First-principles data

Crystal, Space group, Theory, Remark, Energy of mixing from Li7Ag2N3 and Li7Au2N3 in the R-3m structure [meV/atom]
Li₇AgAuN₃, R3m, DFT-PBE, doubtful: the cell and its end members may not have kept one structure, -2.118